diamond cubic silicon, interstitial zirconium atom, charge 0, spin 1, about C3v symmetry, nucleus: Si with 4 Si at 2.31 to 2.49 Å and 1 Zr at 2.48 Å, 2.48 Å from the atom with the most spin by r2SCAN on HSE06 geometries (remark: the ground state is unsure; not fully relaxed) -> Voronoi atomic spin population ρ 0.035 electrons
clean Si(001)-2×1, reaction SiH2Cl2(g) → SiHCl2* + H* (dissociative adsorption) at neighbouring atoms of two dimers in one row (bare Ge and bare Ge), 2.36 nm² cell by transition-state theory on rev-vdW-DF2//r2SCAN+rVV10 (remark: r2SCAN+rVV10 missed its lab check on barriers; a state with two lone dangling bonds may have a lower, spin-polarized form) -> log10 of the rate constant in s⁻¹ from the adsorbed state at 800 °C 9.6, log10 of the rate constant in s⁻¹ from the adsorbed state at 1000 °C 10.0
polycrystalline L12 Al3Sc interconnect line with a 2 nm nonconducting liner, 2:1 depth:width trench, 295 K, diffuse surface scattering, grain length = wire width by LAK + a Boltzmann-Landauer line model (remark: not checked against measurements; some of the line model's inputs missed their lab checks; the grain boundaries' resistance may depend on the cell) -> line resistance (10 nm trench width) 4770 Ω/μm, line resistance (15 nm trench width) 1020 Ω/μm, line resistance (20 nm trench width) 389 Ω/μm, line resistance (50 nm trench width) 27.3 Ω/μm
clean RuAl(110) surface, C atom (bonded to H and 2 C, and to Ru of the surface; one of 2 alike) of intact adsorbed thiophene, areal coverage of 1.00 per square nanometer by PBEsol ΔSCF on r2SCAN+rVV10 geometries (remark: not checked against measurements; at best metastable, as a reacted form is lower) -> core-level C 1s binding-energy shift (relative to C bonded to H and 2 C in gaseous thiophene, after adding the adsorbate-free surface's work function) -1.44 eV
methylated amorphous SiO2 (a model of SiOCH), with 2.8 Si-CH3 and 1.4 OH per nm², reaction [C2H3O2]* + Ta(NMe2)5 → NMe2* + [C2H3O2]Ta(NMe2)4 (Ta(NMe2)5 = pentakis(dimethylamido)tantalum) at a full inhibitor layer of acetic acid (bound by AcOH + OH* → C2H3O2* + H2O; 0.7 per nm²), 1.45 nm² cell, gas at 10 Pa by transition-state theory on r2SCAN+rVV10 (remark: not checked against measurements; one patch of a glass that a learned potential made; the slab may have a lower form; with estimated vibrations) -> lg(A/s⁻¹) for the forward reaction of the adsorbed reactant, T = 250 °C 13.9, log k (base 10, k in s⁻¹) for the surface reaction from the adsorbed state at 250 °C -5.8
CH3C(N)N(ads) → CH3CN(ads) + N(ads) on the Co(0001) surface by harmonic transition-state theory on optB88-vdW//rev-vdW-DF2 (remark: the same calculation in rev-vdW-DF2 missed its lab check on barriers; the program warned about an electronic state) -> 200 °C forward rate constant, log10(k/s⁻¹) 5.4, 300 °C forward rate constant, log10(k/s⁻¹) 6.8, 400 °C forward rate constant, log10(k/s⁻¹) 7.8, lg(k_rev/s⁻¹) at 300 °C, site-normalised, unit coverages 3.2
monoclinic hafnium oxide (P21/c), complex of a silicon substitutional on hafnium and a missing oxygen atom, net charge +2, at one O lattice position having 3 Hf atoms 2.04 to 2.14 Å away and another having 4 Hf atoms 2.14 to 2.25 Å away by DFT-r2SCAN (remark: such values missed their lab check) -> O 1s XPS binding energy shift from the pristine host (initial-state approximation, one atom 3.0 Å away from the defect center) 0.55 eV, O 1s XPS binding energy shift from the pristine host (initial-state approximation, one atom 3.1 Å away from the defect center) 0.36 eV, oxygen 1s initial-state core-level shift (CLS) in binding energy with respect to the pristine crystal, for the one atom with the lower value among 2 inequivalent types 3.5 Å from the center of the defect 0.46 eV, initial-state O 1s core-level binding energy shift relative to the pristine crystal, averaged over 2 atoms at 3.5 Å from the defect center (higher value of 2 inequivalent site types at that distance) 0.57 eV, O 1s XPS binding energy shift from the pristine host (initial-state approximation, one atom 4.8 Å away from the defect center) 0.82 eV
gaseous Rh(O)H2, name: dihydridooxorhodium by ωB97M-V//ωB97X-D3(BJ) -> O 2p AO contribution to the excess-electron MO (optimized anion) 43 %, Rh 4d AO contribution to the excess-electron MO (optimized anion) 40 %, Rh 5s AO contribution to the excess-electron MO (optimized anion) 13 %, proportion of the additional electron's orbital in the relaxed negative ion not described by the free atoms' occupied shells 4 %, root-mean-square radius of the excess electron's orbital at the optimized anion geometry 1.5 angstrom
adsorption system of CH4 on hydroxylated ZrO2(-111) (monoclinic phase), 4.5 bridging OH nm^-2, associative (non-dissociative) adsorption at 0.75 nm⁻² by r2SCAN+rVV10 -> slab deformation energy 0.01 eV, deformation energy of the adsorbate 0.01 eV, interaction energy between the deformed adsorbate and the deformed surface -0.30 eV, nonlocal vdW term of the adsorption energy -0.14 eV, ΔZPE of adsorption 0.04 eV, highest harmonic wavenumber of the adsorbate 3147 1/cm
wurtzite AlN doped with 16.7% In on the cation sites, (0001) film, -3% biaxial strain, one Al40In8N48 SQS by DFT-PBEsol (remark: the same calculation in r2SCAN+rVV10 missed its lab check) -> εxx^∞ (x ⊥ c) 4.90, ε∞ (E ∥ c) 5.24
conversion of adsorbed N2H4 and adsorbed fluorine into adsorbed NH2NH and adsorbed HF on W(110) by rev-vdW-DF2 (remark: this method missed its lab check; a lower minimum lies just before the saddle) -> transition-state energy relative to the separately adsorbed reactants 0.80 eV
a-In–Ga–Zn–O with cation ratio In:Ga:Zn = 2:2:1, Zn atom (bonded to 4 O; 2.73 Å from the defect) at interstitial H (charge +1; as a hydroxyl; nearest metals Zn at 2.5 Å, Zn at 2.7 Å, Ga at 2.8 Å, In at 2.8 Å and In at 2.9 Å) by HSE06 on r2SCAN geometries (remark: such values missed their lab check; a learned potential made the glass) -> ⁶⁷Zn quadrupole coupling C_Q (eQV_zz/h) 11.6 MHz
bare Cu(111), ordered monolayer of the thiol C18H38S (R-SH → RS* + ½ H2, R = octadecyl), 4.55 molecules per nm², 1 per cell by BEEF-vdW on rev-vdW-DF2 geometries (remark: this kind of calculation missed its lab check; without the metal adatoms that real thiolates bind; such changes were mostly too negative) -> change in work function after coating (Δφ) -0.92 eV
clean amorphous InGaZnO4 surface, Cl atom (bonded to In, and to In of the surface) of intact adsorbed InCl3, areal coverage of 0.86 per square nanometer by r2SCAN+rVV10 (remark: one small patch, and a learned potential made the glass) -> d_Cl-In 2.50 angstrom, Cl–In bond length to the surface 2.63 angstrom, height above the topmost non-hydrogen atom of the adsorbate-free surface 0.9 angstrom
gas-phase AsH3⁺ formation via e⁻ + HfCl4(AsH3) → HfCl4 + AsH3⁺ + 2e⁻ by ωB97M-V//ωB97X-D3(BJ) (remark: not checked against measurements) -> Eth (thermochemical, 0 K) 9.99 eV
gaseous Rh(CO)(NO)⁺, doublet, cation of: carbonyl(nitrosyl)rhodium by ωB97X-D3(BJ) -> Rh Hirshfeld charge 0.62 e, q_Hirshfeld(CO) 0.16 e, Hirshfeld charge on the nitrosyl ligand 0.22 e, integrated spin density on the Rh atom (Hirshfeld partitioning) 1.37, Hirshfeld spin density on the CO ligand 0.06, Hirshfeld spin population on the nitrosyl ligand -0.43